Simulation summary

Q: What does r2SCAN give for MoRuNi (C2/m)?
A: The theoretical band gap is 0.00 eV.

Task: estimate the PBEsol result for the (11-20) surface of In5P4Sb (R3m) (4.2 Å film).
Answer: theoretical band gap 1.60 eV

Task: estimate the revPBE result for Al₄CuRh(100) surface (I422, tetragonal) (t_film = 9.0 Å).
Answer: theoretical band gap 0.00 eV

Q: What does PBEsol give for the (110) surface of Na2Se3 (Cmc21) (5.8 Å film)?
A: The theoretical band gap is 1.35 eV.

Q: What does PBE give for a slab cut parallel to the (100) plane of InBi (indium monobismuthide) (thickness of about 10 Å, with substitution of the outermost Bi by Sb)?
A: The theoretical band gap is 0.00 eV.

In the lab, MgTiO3 (R-3) shows a band gap of 3.7 eV (298 K).
Task: estimate the GW (G0W0@PBE) result for geikielite (magnesium titanium trioxide).
Answer: theoretical band gap 5.57 eV

Q: What does LDA give for a 2D sheet of Mo₃SeS₂Te₃?
A: The theoretical band gap is 1.37 eV.

Q: What does HSE06@PBE give for spinel cadmium indium oxide?
A: The theoretical band gap is 2.26 eV.